crystal & case & method & remark & result \\
\hline
β-Si3N4(0001) with Si-H and NH surface densities of 6.0 and 6.0 nm⁻² & reaction Si-H* + SiMe3(NMe2) → Si-NMe2* + SiHMe3 (SiMe3(NMe2) = (dimethylamino)trimethylsilane), 1.50 nm² cell, gas at 10 Pa & transition-state theory on optB88-vdW//r2SCAN+rVV10 & r2SCAN+rVV10 missed its lab check on sticking probabilities; with estimated vibrations & Arrhenius activation energy of the reaction from the adsorbed state (250 °C) 2.24 eV; log10 of the rate constant of the reaction from the adsorbed state in s⁻¹ (250 °C) -11.4; log10 of the reverse rate constant in s⁻¹ (250 °C) -8.2; log10 of the reaction probability per collision (250 °C) -23.1 \\
amorphous SiO2 after drying, with exposed, strained Si and a free OH coverage of 1.4 per nm² & reaction O-H* + HfCl4 → O-HfCl3* + HCl at a full inhibitor layer of butanethiol (bound by BuSH → C4H9S* + H*; 0.7 per nm²), 1.45 nm² cell, gas at 10 Pa & transition-state theory on ωB97M-V//r2SCAN+rVV10 & not checked against measurements; one patch of a glass that a learned potential made; the slab has a lower form; with estimated vibrations & Arrhenius activation energy of the reaction from the adsorbed state (250 °C) 0.92 eV; log10 of the rate constant of the reaction from the adsorbed state in s⁻¹ (250 °C) 4.3; log10 of the reverse rate constant in s⁻¹ (250 °C) 10.8; log10 of the reaction probability per collision (250 °C) -2.1 \\
amorphous HfO2 with 6.7 OH per nm² & reaction O-H* + Ru(EtCp)2 → O-Ru(EtCp)* + EtCpH (Ru(EtCp)2 = bis(ethylcyclopentadienyl)ruthenium) at a full inhibitor layer of acetic acid (bound by AcOH + OH* → C2H3O2* + H2O; 6.7 per nm²), less one molecule per cell,, 1.19 nm² cell, gas at 10 Pa & transition-state theory on r2SCAN+rVV10 & not checked against measurements; a surface atom is drawn up, over an unknown barrier; an unconfirmed saddle; one patch of a glass that a learned potential made; with estimated vibrations & Arrhenius activation energy of the reaction from the adsorbed state (250 °C) 2.51 eV; log10 of the prefactor of the reaction from the adsorbed state in s⁻¹ (250 °C) 12.5; log10 of the rate constant of the reaction from the adsorbed state in s⁻¹ (250 °C) -11.7; log10 of the reaction probability per collision (250 °C) -24.6 \\
bare copper(111) & reaction HfCl4 → HfCl3* + Cl* at a full inhibitor layer of hexanethiol (bound by HexSH → C6H13S* + ½ H2; 6.1 per nm²), 1.48 nm² cell, gas at 10 Pa & transition-state theory on optB88-vdW//r2SCAN+rVV10 & not checked against measurements; an inhibitor lifts off the surface, over an unknown barrier; from a constrained structure, not a true saddle; includes a rearrangement of the surface; the inhibitors move aside, over an unknown barrier; the top may be a constrained point on the way into the layer; with estimated vibrations & Arrhenius activation energy of the reaction from the adsorbed state (250 °C) 1.91 eV; log10 of the rate constant of the reaction from the adsorbed state in s⁻¹ (250 °C) -5.7; log10 of the forward rate per site in s⁻¹, ignoring the reverse reaction (250 °C) -15.4 \\
bare ruthenium(0001) & reaction HfCp(NMe2)3 → C11H22HfN3* + H* (by C-H scission; HfCp(NMe2)3 = (cyclopentadienyl)tris(dimethylamido)hafnium) at a full inhibitor layer of trichloro(propyl)silane (bound by Si(nPr)Cl3 → SiC3H7Cl* + 2 Cl*; 1.3 per nm²), less one molecule per cell,, 1.57 nm² cell, gas at 10 Pa & transition-state theory on r2SCAN+rVV10 & not checked against measurements; the inhibitors move aside, over an unknown barrier; with estimated vibrations & Arrhenius activation energy of the reaction from the adsorbed state (250 °C) 0.40 eV; log10 of the prefactor of the reaction from the adsorbed state in s⁻¹ (250 °C) 13.1; log10 of the rate constant of the reaction from the adsorbed state in s⁻¹ (250 °C) 9.3; log10 of the reverse rate constant in s⁻¹ (250 °C) 3.9; log10 of the reaction probability per collision (250 °C) 0.0 \\
amorphous Al2O3 with 7.2 OH per nm², carrying the product of Mo(cht)(CO)3 → Mo(cht)(CO)2* + CO & reaction Mo(cht)(CO)2* + H2 → Mo(cht)(CO)2(H2) (which leaves the surface), 1.11 nm² cell, gas at 10 Pa & transition-state theory on r2SCAN+rVV10 & not checked against measurements; one patch of a glass that a learned potential made; the slab has a lower form & Arrhenius activation energy of the reaction from the adsorbed state (250 °C) 0.83 eV; log10 of the prefactor of the reaction from the adsorbed state in s⁻¹ (250 °C) 11.9; log10 of the rate constant of the reaction from the adsorbed state in s⁻¹ (250 °C) 3.9; log10 of the reverse rate constant in s⁻¹ (250 °C) 10.1; Arrhenius activation energy of desorption of the gaseous product (250 °C) 0.98 eV; log10 of the prefactor of desorption of the gaseous product in s⁻¹ (250 °C) 18.6 \\
bare tungsten(110) & reaction Mo(PhEt)2 → C16H19Mo* + H* (by C-H scission; Mo(PhEt)2 = bis(ethylbenzene)molybdenum) at a full inhibitor layer of butanethiol (bound by BuSH → C4H9* + S* + ½ H2; 2.7 per nm²), less one molecule per cell,, 1.48 nm² cell, gas at 10 Pa & transition-state theory on rev-vdW-DF2//r2SCAN+rVV10 & not checked against measurements; with estimated vibrations & Arrhenius activation energy of the reaction from the adsorbed state (250 °C) 0.01 eV; log10 of the rate constant of the reaction from the adsorbed state in s⁻¹ (250 °C) 11.5; log10 of the reverse rate constant in s⁻¹ (250 °C) 4.6 \\
pristine (100) surface of TiN & reaction MoO2Br2 → MoO2Br* + Br* at a full inhibitor layer of bis(dimethylamino)dimethylsilane (bound by SiMe2(NMe2)2 → SiC4H12N* + C2H6N*; 1.1 per nm²), 1.78 nm² cell, gas at 10 Pa & transition-state theory on r2SCAN+rVV10 & not checked against measurements; from a constrained structure, not a true saddle; with estimated vibrations & Arrhenius activation energy of the reaction from the adsorbed state (400 °C) 0.40 eV; log10 of the prefactor of the reaction from the adsorbed state in s⁻¹ (400 °C) 13.2; log10 of the rate constant of the reaction from the adsorbed state in s⁻¹ (400 °C) 10.2; log10 of the reverse rate constant in s⁻¹ (400 °C) 7.9; log10 of the forward rate per site in s⁻¹, ignoring the reverse reaction (400 °C) 4.1 \\
amorphous Si2N2O with surface coverages of 1.7 nm⁻² for NH2, 3.4 nm⁻² for OH and 3.4 nm⁻² for NH & reaction NH2* + aniline → NHPh* + NH3, 1.18 nm² cell, gas at 10 Pa & transition-state theory on r2SCAN+rVV10 & this method missed its lab check on sticking probabilities; a lower path may exist; its edge-sharing tetrahedra may be unusually reactive; one patch of a glass that a learned potential made; the slab has a lower form & Arrhenius activation energy of the reaction from the adsorbed state (250 °C) 1.51 eV; log10 of the prefactor of the reaction from the adsorbed state in s⁻¹ (250 °C) 11.4; log10 of the rate constant of the reaction from the adsorbed state in s⁻¹ (250 °C) -3.2; log10 of the reverse rate constant in s⁻¹ (250 °C) -1.8; log10 of the reaction probability per collision (250 °C) -13.4 \\